First-principles data

Compound; Method; Segregation energy per defect [eV]; Excess volume [angstrom]
a Σ3(111) grain boundary in W, second form, with S for its roomy atom; PET-MAD (a learned potential); -2.03; 0.866